DFT results

Within hybrid DFT (HSE06), a neutral missing germanium atom (site 3 of 4) in CoGe4Ni3 (space group Pm) (32-atom supercell) is found to have a density of states within about 0.4 eV of the Fermi level of 0.269 states/eV per atom.
Au2La3Mg3Pd (space group P31m) was studied in r2SCAN+SOC, where its density of states within about 0.4 eV of the Fermi level equals 0.776 states/eV per atom.
Within DFT-PBEsol, bismuth on the tungsten site (site 5 of 6) in MoTa3W12 (space group C2/m) (substitution level 1/36) is found to have a density of states within about 0.4 eV of the Fermi level of 0.434 states/eV per atom.
Platinum on the silver site in AgAu2 (space group I4/mmm) (substitution level 1/9) was studied in mBEEF (remark: doubtful), where its density of states within about 0.4 eV of the Fermi level equals 0.242 states/eV per atom.